(101) facet of SiO₂ (α-cristobalite) terminated by NH₂ at an areal density of 4.9 nm⁻², band of the antisymmetric Hf-Cl stretch of Cl bonded to Hf (mixed with the symmetric Hf-N stretch of NH2 bonded to Hf and Si; one mode per cell) at the reacting site after the step N-H* + HfCl4 → N-HfCl3* + HCl, cell covering 1.6 square nanometres by r2SCAN+rVV10 (remark: such values missed their lab check in r2SCAN+rVV10; one of several forms of this termination; the product may have lower forms; less sure, as it couples to atoms that were held) → harmonic wavenumber 315 cm-1, harmonic wavenumber with D in place of H 314 cm-1